Simulation summary

Formula  Space group  System  Method  Result
Na3AgS2  R-3c  temperature: 300  r2SCAN  phonon thermal conductivity κ_ph in the direction where it is highest, from the Boltzmann equation with r2SCAN at 300 K 2.76 W/m-K; direction-averaged phonon thermal conductivity of the isotopically pure crystal at 300 K from the Boltzmann transport equation with r2SCAN 1.86 W/m-K; four-phonon scattering fraction for heat-carrying modes at 300 K from the Boltzmann transport equation with r2SCAN 8.6 %; phonon mean free path at 50% cumulative lattice thermal conductivity at 300 K (BTE, r2SCAN) 16.8 nm; r2SCAN-BTE κ_l ∥ a at 300 K 1.40 W/m-K; lattice thermal cond. κ_latt ∥ b (T = 300 K, r2SCAN, Boltzmann eq.) 1.40 W/m-K
Ba2AgScO4  P4/mmm  -  r2SCAN  phonon thermal conductivity κ_ph in the direction where it is highest, from the Boltzmann equation with r2SCAN at 300 K 3.80 W/m-K
cadmium orthosilicate  Imma  -  r2SCAN  phonon thermal conductivity κ_ph in the direction where it is highest, from the Boltzmann equation with r2SCAN at 300 K 4.83 W/m-K; relative increase in r²SCAN κ_lat at T = 300 K on removing phonon-isotope scattering 0.92 %
calcium magnesium orthosilicate olivine  -  -  r2SCAN  phonon thermal conductivity κ_ph in the direction where it is highest, from the Boltzmann equation with r2SCAN at 300 K 7.71 W/m-K
defect spinel Zn2Ti3O8  -  -  r2SCAN  phonon thermal conductivity κ_ph in the direction where it is highest, from the Boltzmann equation with r2SCAN at 300 K 8.20 W/m-K
PbGeTeO6  P312  -  r2SCAN  phonon thermal conductivity κ_ph in the direction where it is highest, from the Boltzmann equation with r2SCAN at 300 K 6.80 W/m-K
HgAlSbTe  R3m  -  r²SCAN+rVV10  phonon thermal conductivity κ_ph in the direction where it is highest, from the Boltzmann equation with r2SCAN at 300 K 1.98 W/m-K
calcium metagermanate wollastonite  P-1  -  r2SCAN  phonon thermal conductivity κ_ph in the direction where it is highest, from the Boltzmann equation with r2SCAN at 300 K 3.05 W/m-K
ordered Mg0.2Zn0.8S  P3m1  -  r2SCAN  phonon thermal conductivity κ_ph in the direction where it is highest, from the Boltzmann equation with r2SCAN at 300 K 22.96 W/m-K
barium tritelluride  P-421m  -  r²SCAN+rVV10  phonon thermal conductivity κ_ph in the direction where it is highest, from the Boltzmann equation with r2SCAN at 300 K 0.96 W/m-K
Na4GeO4  P-1  -  r2SCAN  phonon thermal conductivity κ_ph in the direction where it is highest, from the Boltzmann equation with r2SCAN at 300 K 3.72 W/m-K
Rb2MgTe2  Ibam  -  r²SCAN+rVV10  phonon thermal conductivity κ_ph in the direction where it is highest, from the Boltzmann equation with r2SCAN at 300 K 1.17 W/m-K